Computed values

* triclinic GaClF2 in No. 2, (001) facet, atoms: as cut: r2SCAN+rVV10 semi-local DFT ionization potential (IP) 8.16 eV, electron affinity at the semilocal level 4.52 eV